gallium vacancy near the interface of Al₂O₃ with the As-terminated (001) surface of In₀.₅Ga₀.₅As, 8.3 Å deep in In₀.₅Ga₀.₅As, measured from interface 1 (upper As-terminated (001) face of In₀.₅Ga₀.₅As against Al₂O₃), 4 As neighbours / HSE06 (remark: one site in one model; one charge is only metastable; the defect moves or rebonds away from this site; not converged with the cell's size; this method missed its lab check) / vertical CTL from q = 0 to q = +1 with respect to the In₀.₅Ga₀.₅As VBM: 0.40 eV / structural relaxation energy after vertical charging, q = 0 to q = +1: 0.48 eV / mass-weighted atomic displacement on charge capture or emission, ΔQ (+1/0): 6.1 amu^½ Å